Computed values

[RS-DDH] Cs₂Hg₃Ge₂S₈ [P1̄, triclinic]: calculated largest energy gap near the Fermi level = 3.377 eV, calculated energy gap between occupied and unoccupied states = 3.377 eV
[HSE] Ta₂MnRu [P4/mmm, tetragonal]: calculated bandgap energy = 0.0 eV
[GGA-PBEsol] Mg₃HfAu₄ [P4/mmm, tetragonal], (110) face, 4.6 Å film: surface energy γ = 1.1 J/m^2
[optB88-vdW] KNaPb₂Br₆ [R3, rhombohedral], lead-site antimony (site 1 of 2), 1 in 6: cell spin magnetic moment = 1 Bohr magnetons, maximum spin magnetic moment on a single atom = 0.284 Bohr magnetons